According to r²SCAN+rVV10, the reaction Ru(tmm)(CO)3 → Ru(tmm)(CO)2* + CO* (Ru(tmm)(CO)3 = tricarbonyl(trimethylenemethane)ruthenium) at a full inhibitor layer of benzotriazole (bound by benzotriazole → C6H4N3* + ½ H2; 4.7 per nm²) on bare Cu(111) (1.48 nm² cell) (remark: not checked against measurements; a surface atom is drawn up, over an unknown barrier; from a constrained structure, not a true saddle) has a transition-state energy referenced to the reactants at infinite separation of 2.72 eV, an activation barrier from the adsorbed state of 3.18 eV and an increase in TS energy caused by the inhibitor, relative to the uninhibited surface, each at its best site of 3.48 eV.
According to r²SCAN+rVV10, the reaction Mo(NtBu)2(NMe2)2 → Mo(NtBu)2(NMe2)* + NMe2* (Mo(NtBu)2(NMe2)2 = bis(tert-butylimido)bis(dimethylamido)molybdenum) at a full inhibitor layer of acetylacetone (enol) (bound by Hacac → C5H7O2* + ½ H2; 3.4 per nm²) on bare (100) face of TiN (surface cell area 1.78 nm²) (remark: not checked against measurements; from a constrained structure, not a true saddle) has a transition-state energy referenced to the reactants at infinite separation of 3.28 eV and an increase in TS energy caused by the inhibitor, relative to the uninhibited surface, each at its best site of 6.30 eV.
According to r²SCAN+rVV10, the reaction AcOH → C2H3O* + O* + H* (in which further bonds part too; AcOH = acetic acid) on bare Mo(110) (1.12 nm² cell) (remark: this method missed its lab check on barriers) has a transition-state energy referenced to the reactants at infinite separation of -1.41 eV.
At the optB88-vdW//r²SCAN+rVV10 level, the reaction O-H* + Ru(EtCp)2 → O-Ru(EtCp)* + EtCpH (Ru(EtCp)2 = bis(ethylcyclopentadienyl)ruthenium) at a full inhibitor layer of butyl(dimethylamino)dimethylsilane (bound by SiMe2(nBu)(NMe2) + H* → SiC6H15* + C2H7N; 2.1 per nm²) on amorphous SiO₂ with 4.1×10¹⁴ OH/cm² (surface cell area 1.45 nm²) (remark: not checked against measurements; an unconfirmed saddle; one patch of a glass that a learned potential made; the slab has a lower form) shows a transition-state energy referenced to the reactants at infinite separation of 1.49 eV and an activation barrier from the adsorbed state of 2.47 eV.